First-principles data

PBEsol on HSE06 geometries run on ordered Hf0.5Zr0.5O2 [Pc], Al incorporated on the Hf sublattice paired with N incorporated on the O sublattice, polar orthorhombic phase, Hf and Zr in alternate (001) planes, charge +3, spin 1/2, on the O site with 2 Hf and 1 Zr at a mean 2.11 Å, about C1 symmetry, nucleus: O with 1 N at 1.34 Å and 2 Zr at 2.22 to 2.32 Å, 1.34 Å from the atom with the most spin finished: isotropic part of the ¹⁷O hyperfine tensor = -6.17 MHz, anisotropic ¹⁷O hyperfine coupling constant b (A∥ = a + 2b) = -22.6 MHz, ¹⁷O NQCC = -12.0 MHz, spin density integrated over the atom's Voronoi cell = 0.133 electrons
DD-r2SCAN run on rhombohedral LaAlO3 [R-3c], Bi on Al's site, in its lowest form at each charge (remark: rough, as the host's stress is far from linear; not checked against measurements) finished: lowest principal value of the force dipole tensor at defect charge q = 0 (positive when it dilates the crystal) = 27.1 eV, intermediate principal elastic dipole component, charge 0 (sign convention: positive = expansive) = 46.8 eV, largest eigenvalue of the defect force-dipole tensor at charge 0 (positive when the defect expands the lattice) = 46.8 eV
DD-r2SCAN + one-dimensional multiphonon theory with HSE06 coupling run on diamond (C), substitutional O dopant, net magnetization 1 μB (q = -1), 0 μB (q = -2) (remark: such values missed their lab check badly, and real capture can be far faster) finished: electron capture cross section by direct multiphonon emission at 300 K for the defect in charge state -1 = 5.5e-19 cm²
r2SCAN+rVV10//rev-vdW-DF2 run on the reaction Rh(CH2CHCHCH2)(Cp)* → Rh(cyclo[CCHCHCHCH])(CH2CHCHCH2)* + H* on Rh(111) precovered with 5.7 NH per nm², 1.57 nm² cell (remark: the same calculation in rev-vdW-DF2 missed its lab check on clean surfaces' barriers; an adsorbate's ring lies on the surface, and has nearly left its metal; an adsorbed state may be short-lived; the slab's lower magnetic state isn't used) finished: barrier height from the adsorbed reactant to the transition state = 0.40 eV
DFT (r2SCAN) run on N vacancy with added F near the SiO2/GaN(1-100) interface, at a depth of 0.5 Å in the GaN from interface 1 (remark: one site in one model; includes a wider rearrangement of the stack; the carrier is trapped on other atoms nearby; not checked against measurements) finished: binding energy (positive if bound) relative to interstitial F 5.2 Å into the GaN, Fermi level at the CBM of GaN = 3.24 eV
DFT (r2SCAN) run on interstitial H near the interface of SiO2 on the polar faces of Al0.25Ga0.75N, 3.6 Å into the amorphous SiO2 from interface 2, the N face, (000-1), of Al0.25Ga0.75N against SiO2, bonded to 1 O at charge +1, bonded to 1 Ga at charge -1, Fermi level at the VBM of Al0.25Ga0.75N, against H2 molecules (remark: one site in one model; not checked against measurements) finished: formation energy, charge state +1 = -2.34 eV
DFT (PBEsol) run on a 4-atom W cluster on bare IrO2(110), lowest form found, unreacted with the surface (remark: the same calculation in r2SCAN+rVV10 missed its lab check; may include a change of the surface itself; a larger cell may hold a lower, longer shape; rests on an intact structure that is metastable against reacting with the surface; the thin slab distorts) finished: excess energy per atom relative to the bulk metal = 1.36 eV, mean adsorption energy per atom relative to free atoms (positive = exothermic) = 7.79 eV, energy required to break up into separate 2- and 2-atom clusters on the surface = -0.43 eV
DFT (r2SCAN) run on NTa [P-6m2], V_N–S complex, S coordinated by 6 Ta and 8 N, vacancy formation energy included, S from H2S releasing H2, removed N referenced to elemental N (remark: not checked against measurements) finished: dissolution energy neglecting zero-point vibrations = 3.14 eV, heat of solution with zero-point correction = 3.09 eV
rev-vdW-DF2 run on SiH3CH3* on Mo3Si(110) (Si-terminated) with 7.4 Br per nm² pre-adsorbed, 1.35 nm² of surface per periodic cell finished: net adsorbate charge (Bader partitioning of the electron density) = -0.01 e, adsorption-induced work function change = 0.05 eV, top harmonic vibrational frequency of the adsorbed species = 3025 cm^-1
r2SCAN+rVV10 run on an O dangling bond (backed by two Hf) near the interface of amorphous HfO2 on monolayer WS2, 1.5 Å into the amorphous HfO2 from interface 2 (remark: one site in one model; one charge is only metastable; the same calculation in HSE06 missed its lab check) finished: CTL (0/-1) referenced to the VBM of single-layer WS2 = -0.15 eV
PBEsol ΔSCF on r2SCAN+rVV10 geometries run on dimerized (100) surface of Si0.5Ge0.5 with (2×1) periodicity and one hydrogen atom adsorbed on each dimer atom, N atom (in NH2; bonded to 2 H, and to Si of the surface) of reacted NH (turned into NH2 (with H from the slab, on Si)), adsorption density 0.82 nm⁻² (remark: not checked against measurements; one random arrangement of the alloy; other products may be lower) finished: N 1s binding energy shift relative to N bonded to 3 H in gas-phase NH3 = -2.46 eV
r2SCAN+rVV10 run on W/Au(111) (single adatom, 1.5% biaxial compression) (remark: the adatom is metastable, as it's lower once it enters or rearranges the surface) finished: adatom–Au bond length (shortest) at the most stable site = 2.63 angstrom, zad − z_top(clean) at the lowest-energy site = 1.98 angstrom, q_Bader at the most stable adsorption site = 0.66 e, absolute value of the Hirshfeld-projected spin moment on the adatom, most stable site = 3.68 μB
LAK ΔSCF on r2SCAN geometries run on amorphous In-Ga oxide (In:Ga = 1:1), In atom (with a share of the trapped electrons; neighbours O at 2.08, 2.10, 2.12 and 2.19 Å; nearest metal In at 3.00 Å; 1.97 Å from the defect) at an O vacancy (charge 0; the missing O was bonded to 3 In and 1 Ga; nearest metals In at 1.6 Å, In at 2.0 Å, Ga at 2.4 Å, In at 2.4 Å and In at 3.7 Å) (remark: not checked against measurements; a learned potential made the glass) finished: core-electron binding energy shift ΔCEBE of In 3d from the In mean in the defect-free film = -0.12 eV
hybrid DFT (HSE06) run on monoclinic O2Zr [P21/c], Al incorporated on the Zr sublattice paired with Ge incorporated on the Zr sublattice, charge 0, spin 1/2, about C1 symmetry, nucleus: O with 1 Al at 1.96 Å and 2 Zr at 2.02 to 2.04 Å, 2.5 Å from the atom with the most spin (remark: a lower, rearranged state exists) finished: Np↑ − Np↓ in the atom's PAW sphere = 0.038 electrons
LDA on r2SCAN+rVV10 geometries run on substitutional Zn on the Ga site at the 180° domain wall lying in the (21-30) plane of wurtzite GaN, IDB* model, kink interval 2½ cells, step mechanism: kink motion, charge: -1, wall area per defect: 87 Å² (remark: not checked against measurements; uncorrected for its images' field, which can attract the wall) finished: defect–wall interaction energy, with attraction counted as positive = 0.046 eV, absolute difference in defect energy between the two domains = 0.000 eV
PBEsol ΔSCF on r2SCAN geometries run on alpha-quartz GeO2 [P3121], F incorporated on the O sublattice paired with a Ge vacancy, charge -1, atom: Ge with 1 F at 1.72 Å and 3 O at 1.74 to 1.75 Å, 1.7 Å from the defect (remark: such values missed their lab check) finished: Ge 2p core-level shift relative to the perfect crystal = -0.10 eV
r2SCAN with a full core hole run on amorphous 1:3:6 indium-gallium-zinc oxide, O atom (neighbours Ga at 1.94 Å (which has 5 O), Zn at 2.04 Å (4 O), Zn at 2.19 Å (4 O), Zn at 2.22 Å (5 O)), non-defective cell, melt-quench realization 5, spectrum broadened by 1 eV, photon energies calibrated using the experimental ZnO peak (remark: not checked against measurements; a learned potential made the glass) finished: cross section at the 1st of 3 maxima in the O K-edge NEXAFS spectrum = 1.23 Mb, absolute height of the 2nd of 3 peaks in the oxygen K-edge absorption spectrum = 0.80 Mb, O K-edge XAS peak height (absolute cross section, 3rd of 3 peaks) = 0.49 Mb
r2SCAN+rVV10 run on SiO2(101) (α-cristobalite, 4.9 single silanols/nm²), reaction O-GaMe2* + glycol → O-GaMe(OCH2CH2OH)* + CH4 (co-reactant's ligand exchange; following O-H* + GaMe3 → O-GaMe2* + CH4; the grafted Ga is bonded to one O and one OH of the surface), calculated in a cell of 1.63 square nanometers finished: top of the slab's occupied states referenced to vacuum before the step = -6.75 eV, energy of the slab's lowest unoccupied state relative to the vacuum level before reaction = -1.49 eV, Δμz per cell at the TS relative to the surface before reaction (z along the outward normal) = 0.62 e Å
hybrid DFT (HSE06) run on 3C-CSi, B incorporated on the C sublattice paired with B incorporated on the C sublattice, 3C polytype, charge -1, spin 1/2, about C2v symmetry, nucleus: C with 4 Si at 1.88 to 1.91 Å, 3.11 Å from the atom with the most spin, mean of 2 alike finished: ¹³C Fermi contact term a = 19.3 MHz, axial component b of the carbon-13 hyperfine tensor (A∥ = a + 2b) = 5.00 MHz, spin density integrated over the atom's Voronoi cell = 0.048 electrons, PAW-sphere s spin population of the atom = 0.004 electrons, Np↑ − Np↓ in the atom's PAW sphere = 0.027 electrons
RPBE//r2SCAN+rVV10 run on fivefold site of ScF3(100), reaction Sc* + NMe3(g) → Sc(NMe3)* at a top Sc atom (originally bonded to 5 F), simulation cell with a 1.62 nm² cross-section parallel to the surface (remark: not checked against measurements; includes a rearrangement of the surface) finished: reaction energy for uptake of the ligand = -0.54 eV
PBEsol on rescaled r2SCAN geometries run on Al3Os2 [I4/mmm], suspended 1.18 nm diameter [110]-oriented nanowire, 35 atoms per unit cell, composition Al21Os14 (remark: partly reconstructed from the ideal cut; its moments gain little, and may vanish with more k-points) finished: maximum magnetic moment per atomic site = 0.47 μB, minimum local magnetic moment (negative if antiparallel to the largest) = 0.00 μB, summed site magnetic moments Σm_i per 35-atom cell = 0.91 μB
LAK on r2SCAN geometries run on amorphous Ga2O3, O atom (bonded to 3 Ga; 3.11 Å from the defect) at an O vacancy (charge 0; the missing O was bonded to 2 Ga; nearest metals Ga at 1.4 Å, Ga at 1.6 Å, Ga at 2.7 Å, Ga at 3.6 Å and Ga at 3.6 Å) (remark: such values missed their lab check; a learned potential made the glass) finished: ¹⁷O quadrupolar coupling constant C_Q = 5.41 MHz
one-shot HSE06 on r2SCAN+rVV10 orbitals and geometries run on a free-standing (111) film of 6 cation layers cut from monoclinic (P21/c) HfO2, bare, doped with 1 La for Hf and 1 interstitial H per 49 Å² cell, dopants in the second cation layer (remark: not checked against measurements) finished: solution energy relative to hexagonal La2O3, H2O and monoclinic HfO2 = -0.056 eV per La
DFT (r2SCAN) run on near-interfacial V_O in an amorphous HfO2/Al2O3 bilayer, both layers amorphous, mixed Al/Hf coordination (1 Al, 2 Hf), 0.9 Å inside a-HfO2 from interface 1 (remark: one site in one model; a metastable level in HSE06; a nearby site is lower; a lower state of another sort isn't counted; the same calculation in HSE06 missed its lab check) finished: Fermi level above the amorphous HfO2 VBM at which charge states +1 and 0 have equal formation energy = 2.46 eV